Simulation summary

## Be<sub>2</sub>GeSiN<sub>4</sub> (space group No. 115), (0 0 1) surface plane
r²SCAN results
surface energy: 2.7 J/m²

## Sr<sub>3</sub>Co(CN)<sub>3</sub> (space group No. 176)
r²SCAN results
net moment: 0.0 μB per atom

## CsBi (space group No. 14)
r²SCAN+rVV10 results
energy of formation: -0.5 eV per atom

## CsRbCa<sub>2</sub>H<sub>6</sub> (space group No. 225), temperature: 600, bands: hse06, doping: 21
Boltzmann transport at a constant relaxation time (r²SCAN's bands fitted to HSE06's, with spin-orbit coupling) results
Seebeck coefficient with 10²¹ holes per cm³ at 600 K from the bands alone: 186 μV/K
conductivity mass with 10²¹ holes per cm³ at 600 K: 2.33 mₑ
complexity factor with 10²¹ holes per cm³ at 600 K: 2.5
peak power factor with holes at 600 K for 10 fs: 42.0 μW/(cm K²)
peak power factor with holes at 600 K for 10 fs along the best axis: 42.0 μW/(cm K²)
ratio of the best axis's peak power factor with holes at 600 K to the worst axis's at that doping: 1.0

## NbO(PO4) (space group Pna21)
r²SCAN results
largest longitudinal piezoelectric stress coefficient: 3.75 C/m²
largest longitudinal piezoelectric strain coefficient: 24.2 pC/N
largest longitudinal piezoelectric voltage coefficient: 20.9 mV m/N
largest piezoelectric shear coefficient: 31.7 pC/N
hydrostatic piezoelectric coefficient: 5.3 pC/N
largest coupling of a longitudinal thickness vibration: 6.6 %

## Tl<sub>8</sub>Cd<sub>3</sub>Zn<sub>9</sub>Te<sub>16</sub> (space group No. 1)
HSE results
computed band gap: 1.9 eV

## perovskite barium zirconium sulfide, (1 0 0) surface plane
r²SCAN+rVV10 results
surface energy: 0.7 J/m²

## Ag<sub>3</sub>TaTe<sub>4</sub> (space group No. 215), temperature: 900, bands: hse06, carriers: electrons, doping: 19
derived from AMSET without the carriers' screening of phonons (r²SCAN's bands fitted to HSE06's, with spin-orbit coupling), and from the phonons' Boltzmann equation (r²SCAN+rVV10) results
peak figure of merit with electrons at 900 K for the lattice scaled from 300 K: 1.50

## hexagonal barium titanate
Meep, on r²SCAN with the gap of HSE06 results
wire-grid extinction ratio at 248 nm: 18.7 dB
wire-grid transmittance at 248 nm: 54 %

## PbAs<sub>2</sub>Te<sub>4</sub> (space group No. 12), (2 0 -3) surface plane
r²SCAN+rVV10 results
surface energy: 0.3 J/m²

## InZrSe2S (space group P-3m1)
r²SCAN+D3 results
density: 5.09 g/cm³
energy above competing phases: 58 meV/atom

## trirutile zinc tantalate
r²SCAN results
lattice thermal conductivity in its best direction at 300 K by the Boltzmann equation in r2SCAN: 4.60 W/(m K)